Simulation summary

compound  symmetry  system  theory  remark  result
MgPd5P  P4/mmm  -  r2SCAN + SOC + Boltzmann transport  the same calculation in r2SCAN missed its lab check  phonon-limited resistivity at 295 K (along a) 12.9 μΩ cm; phonon-limited resistivity at 295 K (along c) 8.80 μΩ cm; phonon-limited resistivity at 295 K (averaged over directions) 11.2 μΩ cm
tetragonal BaTiO3  P4mm  C on O's site, on the 2c site with 2 Ti neighbours at a mean 1.99 Å  r2SCAN with HSE06 band edges  the perfect host is probably unstable at 0 K; a charge may not be stable; the host's gap is unsure  transition level above valence band (0/-1) 2.45 eV; transition level below conduction band (0/-1) 0.85 eV; transition level above valence band (-1/-2) 2.49 eV; transition level below conduction band (-1/-2) 0.81 eV
LiTaO₃ (lithium tantalum oxide)  R3c  LiNbO₃ prototype, uniaxial deformation normal to the (0001) plane, zero transverse strain  DFT-r2SCAN  past the first instability in r2SCAN  in-plane normal stress (along [2-1-10], at the highest stress, positive in tension) 5.68 GPa; in-plane normal stress (perpendicular to [2-1-10] in the plane, at the highest stress, positive in tension) 5.68 GPa; shortest Ta-O distance (among the unstrained crystal's neighbours, at the highest stress) 1.87 Å; longest Ta-O distance (among the unstrained crystal's neighbours, at the highest stress) 2.37 Å; shortest Li-O distance (among the unstrained crystal's neighbours, at the highest stress) 2.2 Å; longest Li-O distance (among the unstrained crystal's neighbours, at the highest stress) 2.37 Å
amorphous Ga-Zn oxide (Ga:Zn = 2:1)  -  Zn atom (neighbours O at 1.96, 2.00, 2.06, 2.11 and 2.17 Å; nearest metal Ga at 2.75 Å; 3.37 Å from the defect) at an O vacancy (charge +2; the missing O was bonded to 3 Ga; nearest metals Ga at 2.4 Å, Ga at 2.5 Å, Ga at 2.6 Å, Ga at 2.8 Å and Zn at 3.0 Å)  HSE06 on r2SCAN geometries  such values missed their lab check; a learned potential made the glass; includes a lasting rearrangement of the glass  quadrupole coupling C_Q of ⁶⁷Zn 24.8 MHz; field-gradient asymmetry η 0.50
ZrN  Fm-3m  Mn migration by the vacancy mechanism, on N's site, paired with a vacancy of N  PBEsol on r2SCAN geometries  not checked against measurements; activation energies built on it missed their lab check  migration barrier (in all three dimensions) 2.42 eV; top of the highest hop in which the guest moves (above the lowest guest-vacancy pair) 1.24 eV
aqueous-phase acidic hydrolysis of the silicon–nitrogen bond by H₃O⁺ in silicon nitride modeled as the Si(NHSiH₃)(NH₂)₂-NHSiH₃ cluster  -  3 added explicit waters, c(etchant) = 1 mol/L, associative path instead of the lowest path located  LC-ωPBE-D3(BJ)/SMD//B3LYP-D4  this method missed its lab check; ωB97M-V's Si-N barriers are far below those from measured etch rates  Gibbs energy barrier at 25 °C (largest rise from the reactants or any minimum reached first) 74.2 kJ/mol
Al_5 cluster on Si(111):H with each top-layer Si atom bonded to one H  -  lowest-energy geometry found, no chemical reaction with the support  r2SCAN+rVV10  this method missed its lab check; a larger cell may hold a lower, longer shape; rests on an intact structure that is metastable against reacting with the surface; the heaped form may be barely stable, or a saddle  binding energy per atom against isolated adatoms (positive if bound) 1.16 eV; energy to detach one atom as an isolated adatom 1.43 eV; energy per atom relative to the bulk metal 1.76 eV; binding energy per atom against free atoms (positive if bound) 1.98 eV; energy to split into adsorbed clusters of 3 and 2 atoms 2.55 eV
Ti-Al compound TiAl₃  I4/mmm  Zr dissolved, Δμ_i ≤ 0 and vacancy E_f ≥ 0 as the only bounds on the rich limits, no limits from other compounds  RPBE on r2SCAN geometries  the same calculation in r2SCAN missed its lab check; this route is in doubt  equilibrium activation energy of diffusion by Al vacancies, from its most stable site (Ti-rich) 2.77 eV; equilibrium activation energy of diffusion by Al vacancies, from its most stable site (Al-rich) 5.36 eV
La₂O₃ (lanthanum oxide)  P3̄m1  A-type structure, in shear on (11-20) along [0001], other stresses relaxed  DFT-r2SCAN  the indices depend on the axes' setting, which may be turned 180° about c from the usual one  lowest phonon frequency (over a small supercell's wavevectors without the translations, negative if imaginary, at 28% shear strain) 1.74 THz
dimerized Ge(100)-(2×1) with one terminal Ge-H bond per dimer atom  -  etch step (*Ge)2(*GeH)GeH + H2O(g) + NH3(g) → (*Ge)2(*GeH)Ge(OH) + H2(g) + NH3(g) (H2O replacing H, with NH3 as the proton's relay), lateral cell size: 1.28 nm²  RPBE//r2SCAN+rVV10  not checked against measurements  co-adsorption energy of both molecules before reaction (negative if bound) 0.04 eV; reaction energy (from the separated reactants to the separated products) 0.08 eV; reaction energy (from the separated reactants to the adsorbed products, before desorption) 0.21 eV; desorption energy of both gaseous products -0.12 eV
amorphous In-Ga-Zn oxide (In:Ga:Zn = 4:1:1)  -  In atom (neighbours O at 2.03, 2.06, 2.11, 2.18 and 2.28 Å; nearest metal Ga at 3.30 Å; 2.76 Å from the defect) at interstitial H (charge +1; as a hydroxyl; nearest metals In at 2.7 Å, Ga at 2.7 Å, In at 2.7 Å, In at 2.8 Å and In at 2.9 Å)  HSE06 ΔSCF on r2SCAN geometries  not checked against measurements; a learned potential made the glass; without the cell's charged background, about 0.2 eV higher per unit of positive charge  core-level In 3d binding-energy shift (relative to its element's mean in the defect-free film) 0.53 eV
Mo/Mo(110), single adatom at a close-packed step with alternating Mo and Ti edge atoms  -  -  r2SCAN+rVV10  this method missed its lab check on barriers; the adatom is metastable, as it's lower once it enters or rearranges the surface; the slab's magnetism may be an artefact; the added element's arrangement is assumed  hopping barrier along the step's foot 0.731 eV
natively oxidized Cu (modeled by Cu₂O(100), 5.6 μ-OH/nm²) vs amorphous SiO₂ (4.1 OH/nm²)  -  initial uptake of WCl5 with no inhibitor, precursor pressure of 10 Pa  transition-state theory on HSE06-D3(BJ)//r2SCAN+rVV10 (no better than guessing on published processes)  r2SCAN+rVV10 missed its lab check on sticking probabilities; first steps on ideal surfaces, not a film's selectivity; one patch of a glass that a learned potential made; the slab has a lower form; this approach missed its lab check on selectivity  log10 of the uptake rate on oxidised Cu over that on SiO2 (250 °C) 0.1; log10 of the uptake rate on oxidised Cu over that on SiO2 (400 °C) 0.6; log10 of the uptake rate on oxidised Cu over that on SiO2 (550 °C) 1.1
low-density amorphous InGaZnO₄ (5.24 g/cm³)  -  In atom (bonded to 5 O at 2.04 to 2.20 Å), melt-quench model no. 7, without defects  DFT-r2SCAN  such values missed their lab check, which had only other elements; a learned potential made the glass; the sign means little, as η is near 1  quadrupole coupling C_Q of ¹¹⁵In -198 MHz; field-gradient asymmetry η 0.96
an O vacancy near the interface of amorphous HfO2 on amorphous InGaZn4O7  -  0.8 Å into the amorphous HfO2 from interface 2, total charge +2, reaction: H in the O vacancy + H on a nearby anion → the vacancy + H2  DFT-r2SCAN  one path at one site in one model; the reactants have a lower arrangement; the products have a lower arrangement; not checked against measurements  reaction energy (final less initial state) 0.04 eV
C dangling bond (backed by three Si, a C adatom over a second-layer C) with N in place of the C near the interface of SiO2 on the polar faces of 4H-SiC  -  in a-SiO₂ 0.4 Å from interface 1, the Si-face 4H-SiC(0001)/a-SiO₂ interface  DFT-HSE06  one site in one model; shallow levels aren't counted; includes a wider rearrangement of the stack  stable charge with the Fermi level at the VBM of 4H-SiC 2 e; stable charge with the Fermi level at the CBM of 4H-SiC -1 e
the gas-phase ion-pair formation e⁻ + CFBr3 → CFBr2⁺ + Br⁻ + e⁻  -  -  CCSD(T)//ωB97X-D3(BJ)  not checked against measurements  thermochemical threshold energy at 0 K 7.25 eV
alpha-quartz SiO₂  -  Nb_Si defect, ground-state structure at each charge state q  DD-r2SCAN  the supercell may bias an open shell's anisotropy; not checked against measurements  lowest principal value of the elastic dipole (positive if it expands the crystal) (charge 0) 0.5 eV; middle principal value of the elastic dipole (positive if it expands the crystal) (charge 0) 3.0 eV; highest principal value of the elastic dipole (positive if it expands the crystal) (charge 0) 8.2 eV
amorphous Al2O3 with 7.2 OH per nm²  -  reaction BCl3 → BCl2* + Cl*, 1.11 nm² cell, gas at 10 Pa  transition-state theory on ωB97M-V//r2SCAN+rVV10  r2SCAN+rVV10 missed its lab check on sticking probabilities; includes a surface proton's move; one patch of a glass that a learned potential made; other bonds change too; the slab has a lower form  log10 of the rate constant of the reaction from the adsorbed state in s⁻¹ (250 °C) 7.9
selenium diffusion in bulk face-centered cubic silver  -  -  DFT-r2SCAN  this method missed its lab check  energy of the substitutional Se above the most stable state of Se there 0.00 eV; energy of the pair of substitutional Se and a vacancy on Ag sites above the most stable state of Se there 0.60 eV
gaseous AlMe(NMe2)2  -  name: bis(dimethylamido)(methyl)aluminium  B2GP-PLYP-D3(BJ)//ωB97X-D3(BJ)  not checked against measurements  adiabatic ionization energy 7.52 eV
amorphous 1:1:2 indium-gallium-zinc oxide  -  O atom (bonded to 2 In and 1 Zn; to 2 In and 2 Zn without the defect; 2.41 Å from the defect) at an O vacancy holding two H (charge 0; as two H on metals; the missing O was bonded to 1 In and 3 Zn; nearest metals Zn at 1.8 Å, In at 2.1 Å, Zn at 2.1 Å, Zn at 2.6 Å and Zn at 3.5 Å)  HSE06 on r2SCAN geometries  such values missed their lab check; a learned potential made the glass  quadrupole coupling C_Q of ¹⁷O 4.19 MHz
V_O near an interface of HfO₂/SiO₂/Si(001)  -  1.6 Å from interface 2 (first SiO₂/HfO₂ interface), on the a-HfO₂ side, 3 Hf in the site's coordination shell  DFT-r2SCAN  one site in one model; shallow levels aren't counted; the defect moves or rebonds away from this site; a lower structure may be missing  stable charge across the gap of Si 2 e
Cu₂O(100) surface bearing 5.6 bridging OH groups per nm², representing the native oxide of copper  -  reaction [C6H6N]* + HfCl4 → Cl* + [C6H6N]HfCl3 at a full inhibitor layer of aniline (bound by aniline + OH* → C6H6N* + H2O; 4.2 per nm²), 1.43 nm² slab cell, gas phase at 10 Pa  transition-state theory on optB88-vdW//r2SCAN+rVV10  not checked against measurements; from a constrained structure, not a true saddle; with estimated vibrations  Arrhenius activation energy of the reaction from the adsorbed state (250 °C) 1.59 eV; log10 of the rate constant of the reaction from the adsorbed state in s⁻¹ (250 °C) -2.8; log10 of the reaction probability per collision (250 °C) -15.2